{"formula": "wurtzite aluminum nitride", "case": "S dopant on a N site, charge 0, spin 1/2, about Cs symmetry, nucleus: Al with 3 N at 1.88 to 1.89 Å and 1 S at 2.31 Å, with the most spin", "xc": "r2SCAN on HSE06 geometries", "remark": "the isotropic part lacks core polarization", "isotropic ²⁷Al hyperfine coupling a [MHz]": 225, "axial ²⁷Al hyperfine coupling b (A∥ = a + 2b) [MHz]": 27.9}